First-principles data

Q: What does DFT-r2SCAN give for a regular Hf-O bond near the interface of amorphous HfO2 on amorphous InGa3Zn2O8 (3.0 Å into the amorphous HfO2 from interface 1, total charge 0, reaction: Hf-O + H2 → Hf-H + H-O) (remark: one path at one site in one model; the products have a lower arrangement; not checked against measurements)?
A: The final-state energy relative to the isolated neutral site and gas-phase H2 is 1.41 eV.

Q: What does CCSD(T)//ωB97X-D3(BJ) give for the gas-phase dissociation AlH2(NEt2) → AlH2 + NEt2 (remark: not checked against measurements)?
A: The bond cleavage energy at 0 K is 4.08 eV.

Q: What does DFT-r2SCAN give for an O atom (bonded to 3 In; 3.99 Å from the defect) at interstitial H (charge -1; as a hydroxyl; nearest metals In at 2.3 Å, Zn at 2.3 Å, In at 2.4 Å, In at 2.5 Å and In at 2.9 Å) in a-InZnO (In:Zn = 2:1) (remark: not checked against measurements; a learned potential made the glass; it may ionize in a larger cell; metals trap two of the electrons, and in HSE06 such forms are almost never as stable as charge +1; includes a lasting rearrangement of the glass; without the cell's charged background, about 0.2 eV higher per unit of positive charge; with the core hole its sign may differ)?
A: The initial-state ΔBE(O 1s) vs. the O mean in the defect-free film is -0.17 eV and the O 1s binding energy shift in the initial-state approximation, relative to the same atom without the defect is 0.02 eV.

Q: What does RPBE//r2SCAN+rVV10 give for the reaction hexyne → C6H9* + H* (by C-H scission; hexyne = 3-hexyne) on bare Co(0001) (0.84 nm² cell) (remark: r2SCAN+rVV10 missed its lab check on barriers)?
A: The Ea from the adsorbed state is 0.64 eV and the transition-state level, with the zero of energy at the separated reactants is -0.64 eV.

Q: What does rev-vdW-DF2 give for the HBr adsorption complex on clean Pt(111) (coverage 0.94 per nm², reacted: split into Br (on Pt) and H (on Pt), 1 Br-H bond opened)?
A: The shortest bond from adsorbate H to surface Pt is 1.56 Å.

Task: estimate the r2SCAN+rVV10 result for one Y atom on defect-free freestanding single-layer InSe (at the transition state for passing through).
Answer: deformation energy of the sheet 4.00 eV

Task: estimate the r2SCAN+rVV10 result for a substrate-free Hf0.5Zr0.5O2 film with a thickness of 6 cation layers, cut parallel to the (100) plane of the polar Pca21 crystal (polar axis c, Hf and Zr in alternate planes, 1×2 cell, bare, doped with 1 La for Hf and 1 interstitial H per 51 Å² cell, dopants in the second cation layer at the face with the lower vacuum level before doping) (remark: not checked against measurements; includes a move of the H to the surface).
Answer: ⟨ECoN⟩ of La 6.7, average La bond length 2.378 Å, ⟨q_Bader⟩ of La 2.16 e, shortest interatomic distance between La and H 5.00 Å and average bond vector change in regions remote from the dopants 0.02 Å

Task: estimate the optB88-vdW//rev-vdW-DF2 result for *SiHF3 → *SiF3 + *H on the Ni/Si-terminated NiSi(111) facet (remark: the same calculation in rev-vdW-DF2 missed its lab check).
Answer: intrinsic activation energy of the surface step, from the adsorbed reactant 0.44 eV and saddle-point energy with respect to the gaseous reactant 0.13 eV

Q: What does DFT-r2SCAN give for a rhenium dopant on a hafnium site in m-HfO2 (net spin 2 μB at charge -1 and 3 μB at charge -2) (remark: a lower electronic state was found; one charge is never the lowest (negative U); the spin is unsure; such values missed their lab check)?
A: The reorganization energy in charge state -1, from the optimized geometry of charge state -2 is 2.13 eV.

Q: What does RPBE//rev-vdW-DF2 give for EtCp adsorbed on Ir(111) (remark: the same calculation in rev-vdW-DF2 missed its lab check)?
A: The ΔE_form (ref. CH4(g) and H2(g)) is 7.35 eV.

Q: What does optB88-vdW//rev-vdW-DF2 give for the reaction TiI4* → TiI3* + I* on Si-terminated C54-TiSi2(111) precovered with 10.3 Cl per nm² (1.36 nm² cell) (remark: the same calculation in rev-vdW-DF2 missed its lab check on clean surfaces' barriers; the layer has a lower arrangement that the search missed; the surface itself rearranges; counts from the reactant's rearranged layer; the top may be too high, as its layer is in a higher form than the reactant's; may include a further rebuilding of the surface)?
A: The saddle-point energy with respect to the gaseous reactant is 0.58 eV.

Task: estimate the rev-vdW-DF2 on r2SCAN+rVV10 geometries result for lone nickel adatom on suspended monolayer 1H-WSe2 with one W and three of its coordinating Se atoms missing, cut from the upper surface (remark: the same calculation in r2SCAN+rVV10 missed its lab check).
Answer: binding energy at the most stable site, relative to the free atom (positive = bound) 5.15 eV and relative energy of the deepest site (zero: adatom on pristine sheet) -2.37 eV

Q: What does PBEsol on HSE06 geometries give for a gallium dopant on a titanium site in rutile (TiO2) (charge +1, spin 1, about Cs symmetry, nucleus: Ga with 6 O at 1.93 to 2.02 Å, part of the defect, 2.02 Å from the atom with the most spin)?
A: The ⁶⁹Ga nuclear quadrupole coupling eQV_zz/h is 3.84 MHz and the Voronoi atomic spin population ρ is -0.009 electrons.

Task: estimate the DFT (LDA) result for gallium-doped tetragonal ZrO2 (space group P42/nmc) with Ga on 6.25% of its cation sites and compensating vacancies on 1.56% of its O sites (clamped to the polar phase's (111) plane at +3% biaxial strain, in its own lowest orientation, one quasi-random Zr30Ga2O63 cell) (remark: not checked against measurements; the tetragonal cell is distorted, and is tetragonal only on average).
Answer: calculated bandgap energy (counting any defect levels) 3.82 eV

Task: estimate the PBEsol + defect scattering theory result for antisite iridium on the silicon sublattice in IrSi in Pnma, no. 62 (remark: not checked against measurements; the crystal distorts easily, so it may depend on the cell; only the initial slope, as a whole at.% may add far less; may depend on the cell's size; may not be converged with the cell's size).
Answer: average residual resistivity per at.% over crystal directions, dilute limit 195 μΩ cm per at.%

Q: What does PBE0-D3(BJ) give for gaseous Ga(tBu)3?
A: The molecular dipole moment is 0.10 D, the E_HOMO is -6.30 eV, the calculated H-L gap is 5.49 eV, the ZPE correction to the electronic energy is 951.9 kJ mol⁻¹, the standard molar entropy at 298 K is 569 J/(mol K) and the harmonic wavenumber of the strongest infrared band is 2995 cm⁻¹.

Q: What does LAK on r2SCAN geometries give for a Zn atom (bonded to 4 O; 2.74 Å from the defect) at interstitial H (charge +1; as a hydroxyl; nearest metals In at 2.6 Å, In at 2.7 Å, Zn at 2.7 Å, Zn at 2.8 Å and Zn at 3.0 Å) in amorphous indium gallium zinc oxide with an atomic ratio of In:Ga:Zn = 2:1:2 (remark: such values missed their lab check; a learned potential made the glass)?
A: The nuclear quadrupole coupling constant C_Q of ⁶⁷Zn is 39.3 MHz.

Q: What does transition-state theory on rev-vdW-DF2//r2SCAN+rVV10 (no better than guessing on published processes) give for the initial uptake of RuO4 after the inhibitor isopropanol (100 Pa; a layer with a one-molecule gap in each cell wherever it stays) on bare TiN(100) versus amorphous SiO2 with 4.1 OH per nm² (precursor at 10 Pa) (remark: this method missed its lab check on sticking probabilities; first steps on ideal surfaces, not a film's selectivity; one patch of a glass that a learned potential made; the limits are for a further step that takes 1 s or no time; the slab has a lower form; this approach missed its lab check on selectivity; uptake on SiO2 is rough; uptake on TiN(100) is rough)?
A: The lower bound of log10 of the TiN(100)-to-SiO2 uptake-rate ratio at 150 °C is 12.2, the lower bound of log10 of the TiN(100)-to-SiO2 uptake-rate ratio at 250 °C is 10.7, the lower bound of log10 of the TiN(100)-to-SiO2 uptake-rate ratio at 350 °C is 9.6, the upper limit of log10 of the uptake rate on TiN(100) over that on SiO2 at 150 °C is 24.7, the upper limit of log10 of the uptake rate on TiN(100) over that on SiO2 at 250 °C is 23.1 and the upper limit of log10 of the uptake rate on TiN(100) over that on SiO2 at 350 °C is 21.9.

Task: estimate the r2SCAN ΔSCF on r2SCAN+rVV10 geometries result for an O atom (bonded to H and O, and to Zn of the surface; donating an H bond to O) of intact adsorbed H2O2 on bare amorphous InGaZnO4 substrate (coverage 0.86 per nm²) (remark: its lab check passed, but had no case like this; one small patch, and a learned potential made the glass; at best metastable, as a reacted form is lower).
Answer: ΔBE_initial(O 1s) vs. substrate peak 2.22 eV

Task: estimate the B3LYP-D4/C-PCM with no outer waters result for [Cu(N2H4)(H2O)2]⁺ dissolved in water (T-shaped, singlet, ligand bound by 1 amine N; ligand, in any protonation state: hydrazine).
Answer: O–H bond length of the H with the most positive partial charge 0.972 Å, zero-point energy correction 276.6 kJ mol⁻¹ and CN(Cu) 3

Task: estimate the LAK result for Sr3Rh8B6 in Fmmm (r2SCAN structure, axes a < b < c).
Answer: specific Sharvin conductance, (001) plane 0.300 ×10¹⁵ S/m², specific Sharvin conductance, (100) plane 0.333 ×10¹⁵ S/m², specific Sharvin conductance, (010) plane 0.289 ×10¹⁵ S/m², specific Sharvin conductance, (110) plane 0.320 ×10¹⁵ S/m², specific Sharvin conductance, (101) plane 0.341 ×10¹⁵ S/m² and specific Sharvin conductance, (011) plane 0.326 ×10¹⁵ S/m²

Q: What does DFT-HSE06 give for oxygen-vacancy–nitrogen complex near the interface of an amorphous SiO2 film on amorphous InGaZnO4 (3.3 Å into the amorphous InGaZnO4 from interface 1) (remark: one site in one model; shallow levels aren't counted; the passivant doesn't stay bonded at the defect; includes a wider rearrangement of the stack; its depth differs with its charge)?
A: The stable charge state at the VBM of amorphous InGaZnO4 is 4 e and the stable charge q with the Fermi energy at the amorphous InGaZnO4 conduction-band edge is -1 e.

Task: estimate the transition-state theory on rev-vdW-DF2//r2SCAN+rVV10 result for MoCl5 adsorbed on a full inhibitor layer of benzotriazole (bound by benzotriazole + NH2* → C6H4N3* + NH3; 3.4 per nm²), less one molecule per cell, on amorphous Si3N4 surface with 4.3 NH2 nm⁻² and 4.3 NH nm⁻² (1.16 nm² cell, gas at 10 Pa) (remark: not checked against measurements; one patch of a glass that a learned potential made; the slab has a lower form; with estimated vibrations).
Answer: common logarithm of the fraction of sites occupied by the intact molecule at equilibrium at 400 °C, disregarding reactions -7.3

Q: What does CCSD(T)//PBE0-D3(BJ) give for the gas-phase reaction GaH2(NiPr2) → GaH2(NHiPr) + propene (remark: not checked against measurements)?
A: The reaction enthalpy at 298 K is 63.7 kJ mol⁻¹.